Compound & Symmetry & Functional & Result \\
\hline
Ba$_{2}$TcO$_{4}$ & I4/mmm & MACE-MPA-0 (machine-learned potential) & Voigt–Reuss–Hill shear modulus 42.12 GPa; E$_{VRH}$ 109.0 GPa; C11 137.8 GPa; C12 61.11 GPa; C13 57.49 GPa; C33 168.2 GPa \\
TaCoNi$_{2}$ & P4/mmm & SevenNet-l3i5 (machine-learned potential) & Voigt–Reuss–Hill shear modulus 65.03 GPa; E$_{VRH}$ 179.3 GPa; C11 316.3 GPa; C12 232.9 GPa; C13 190.4 GPa; C33 348.2 GPa \\
Zr$_{2}$SeS & Ama2 & PET-OMat-S (machine-learned potential) & Voigt–Reuss–Hill shear modulus 24.09 GPa; E$_{VRH}$ 63.41 GPa; frequency of the highest optical mode at Γ in the computed cell 313.7 cm⁻¹; ΔE vs. Imma order -4.535 meV/atom; Poisson's ratio from the Hill-averaged bulk and shear moduli 0.316; polycrystalline longitudinal elastic wave velocity v$_{l}$ 3.787 km/s \\
Fe6UGe6 & P6/mmm & SevenNet-l3i5 (machine-learned potential) & Voigt–Reuss–Hill shear modulus 43.67 GPa; E$_{VRH}$ 119.3 GPa; C11 200.1 GPa; C12 123.1 GPa; C13 94.76 GPa; C33 319.1 GPa \\